At the MACE-MPA-0 (machine-learned potential) level, Ti4MoIr3 (Fmmm, no. 69) shows a cell volume per atom of 15 Å³ per atom.
At the r²SCAN+SOC level, the (110) surface of SrCa2Au3 (P4/mmm) (12.9 Å film) (remark: doubtful: it includes the strain energy of another functional's geometry) shows an E_surf of 0.7 J/m².
At the PET-OMat-S (machine-learned potential) level, Fe5Co3PtNi (P4mm, no. 99) shows a lowest optical-branch frequency at the BZ center (negative for an imaginary mode) of 59.47 1/cm.
At the optPBE-vdW level, a (100)-oriented surface of Co2Cu5 (C2/m, no. 12) (8.2 Å film) shows a computed band-gap energy of 0.0 eV.
According to DFT (PBEsol), a (10-10)-oriented surface of CoPdSb2 (P-3m1, no. 164) (13.7 Å film) has an E_surf of 1.0 J/m².
At the DFT (r2SCAN) level, a neutral vacant niobium site (site 3 of 3) in TaNb2C3 (C2/m, no. 12) (36-atom cell) shows a N(E) within ~0.4 eV of EF of 0.281 states/eV per atom.
According to hybrid DFT (HSE06), Sr2PrSbO6 (P21/c) has a computed energy gap between occupied and unoccupied states of 3.455 eV and a maximum spin magnetic moment on a single atom of 1.893 μ_B.
According to mBEEF, a (110)-oriented surface of WMn2Ga (Fm-3m, no. 225) (4.1 Å film) has a N(E) within ~0.2 eV of EF of 0.722 states/eV per atom, a DOS spin polarization near EF of -15.55 % and a maximum spin magnetic moment on a single atom of 2.920 μ_B.
At the MACE-MPA-0 (machine-learned potential) level, zinc molybdate (ZnMoO4) (C2/c, no. 15) shows a bulk modulus K of 76 GPa.
According to DFT (r2SCAN), a (11-20)-oriented surface of palladium monotelluride (PdTe) (R3m, no. 160) (22.1 Å film) has an E_vac − EF of 4.9 eV.
At the hybrid DFT (HSE06) level, bismuth on the zinc site in hardystonite (Ca2ZnSi2O7) (1 in 4) shows a computed max. energy gap near EF of 3.200 eV, a computed energy gap between occupied and unoccupied states of 1.810 eV, a total spin moment ms of the cell of 1 μ_B and a maximum spin magnetic moment on a single atom of 0.370 μ_B.
At the DFT (r2SCAN) level, Sn3SiO8 (Immm, no. 71) shows a cell volume per atom of 11 Å³ per atom.
At the DFT (r2SCAN) level, a neutral gold-on-rhodium antisite defect in AuRhO2 (P6_3/mmc, no. 194) (32-atom cell, from the pure elements) shows a formation energy of 3.6 eV.
At the vdW-DF2 level, the (110) surface of Nb3Au2 (I4/mmm) (4.8 Å film) (remark: doubtful: it includes the strain energy of another functional's geometry) shows an E_surf of 1.2 J/m².
At the hybrid DFT (HSE06) level, a (100)-oriented surface of CdSbP (C2, no. 5) (8.8 Å film) shows an E_vac − E_CBM of 4.0 eV.
According to DFT (LDA), titanium on the scandium site (site 1 of 3) in YSc3Cu4 (P4/mmm, no. 123) (1 in 12) has a N(E) within ~0.4 eV of EF of 0.909 states/eV per atom.
According to DFT (r2SCAN), a (10-10)-oriented surface of ZrIrP (P-62m, no. 189) (22.1 Å film) has an E_surf of 2.1 J/m².
According to DFT (PBEsol), silicon on the gallium site in In2GaP2As (I-4m2, no. 119) (1 in 5) has a computed max. energy gap near EF of 0.339 eV and a computed energy gap between occupied and unoccupied states of 0.000 eV.
At the SCAN0 level, selenium on the germanium site (site 2 of 2) in Ag4CdGe2S7 (Cc, no. 9) (1 in 4) shows a computed max. energy gap near EF of 2.480 eV and a computed energy gap between occupied and unoccupied states of 2.480 eV.
According to DFT (PBEsol), a (100)-oriented surface of Li2BaAs2 (I4/mmm, no. 139) (11.2 Å film) has an E_vac − E_CBM of 2.5 eV.
According to hybrid DFT (HSE06), oxygen on the nitrogen site (site 3 of 6) in Zr4TiCrN6 (P3m1, no. 156) (1 in 24) has a total spin moment ms of the cell of 10.15 μ_B and a maximum spin magnetic moment on a single atom of 2.364 μ_B.
At the DFT (r2SCAN) level, a (010)-oriented surface of CsVCl6 (C2/m, no. 12) (13.8 Å film) shows an E_vac − E_CBM of 6.4 eV.
At the PET-OMat-S (machine-learned potential) level, BaSrTl2I6 (R3) shows a single-crystal elastic constant C44 of 4.88 GPa and a Hill-averaged Poisson ratio of 0.374.
According to SG4, Zr5Rh4Cu (P4/mmm, no. 123) (remark: doubtful: it includes the strain energy of another functional's geometry) has a ΔHf of -0.6 eV/atom.
At the HSEsol level, the (100) surface of Zn2GaPN4 (I-4) (6.7 Å film) (remark: doubtful: the cell's symmetry or starting geometry may have kept it from a lower structure) shows a computed smallest valence-to-conduction band gap at the same k-point of 1.391 eV.
At the DFT (PBEsol) level, Zr3InC (C2/m) shows a N(E) within ~0.2 eV of EF of 0.472 states/eV per atom, a Voigt–Reuss–Hill shear modulus of 64.34 GPa, an isotropic Young's modulus in the Voigt–Reuss–Hill (VRH) scheme of 164.4 GPa, a Hill-averaged Poisson ratio of 0.278, a polycrystalline longitudinal elastic wave velocity vl of 5.418 km/s and an isotropic aggregate VS of 3.006 km/s.
According to PET-OMAD-S (machine-learned potential), scandium on the magnesium site in MgAs2 (I4_122, no. 98) (1 in 8) has a substitution energy of -0.5 eV.
At the SOGGA11 level, a neutral vacant oxygen site in RaFeTeO6 (P312, no. 149) (27-atom cell, from the pure elements) (remark: doubtful: it includes the strain energy of another functional's geometry) shows a formation energy of 2.4 eV.
At the hybrid DFT (HSE06) level, a neutral vacant silicon site in SrAuSi (P3m1, no. 156) (54-atom cell) shows a N(E) within ~0.4 eV of EF of 0.418 states/eV per atom.
At the MACE-MPA-0 (machine-learned potential) level, NbRh8 (I4/mmm, no. 139) shows a single-crystal elastic constant C44 of 163.5 GPa, a Hill-averaged Poisson ratio of 0.293, a polycrystalline longitudinal elastic wave velocity vl of 6.149 km/s, an isotropic aggregate VS of 3.328 km/s and a θD from elastic constants of 453.0 K.
According to DFT (r2SCAN), indium on the tin site in Ca3ZnAl3Sn2 (P31m, no. 157) (1 in 12) has a substitution energy of 0.4 eV.
At the hybrid DFT (HSE06) level, scandium(III) selenide (Sc2Se3) (C2/m, no. 12) shows a computed max. energy gap near EF of 1.423 eV and a computed energy gap between occupied and unoccupied states of 1.423 eV. When Sc2Se3 (Fddd) is measured, the band gap is 2.13 eV.